DFT results

With r2SCAN, we obtain for Sr2MgGe2N2 [P21/m] an energy of formation of -0.62 eV/atom.
With PBEsol, we obtain for AlPtSc [P6̄2m] an energy of formation of -1.12 eV/atom.
With r2SCAN, we obtain for SnHgCu₂Te₃Se [Cm] an energy of formation of -0.22 eV/atom.
With r²SCAN+D4, we obtain for Ga2AlTe3 [C2/m] an energy of formation of -0.44 eV/atom.
As measured, Ga2Te3 (α, F-43m) has a formation enthalpy of -239 kJ/mol. Calculations on Ga2Te3 [Cc] with PBEsol yield an energy of formation of -0.27 eV/atom.
With r²SCAN+rVV10, we obtain for Bi₆Al₂Ca₅ [Pbam] an energy of formation of -0.76 eV/atom.
With r2SCAN, we obtain for Pd₃Rh [I4/mmm] an energy of formation of 0.06 eV/atom.
With r2SCAN, we obtain for Sr2IrO3 [Immm] an energy of formation of -2.21 eV/atom.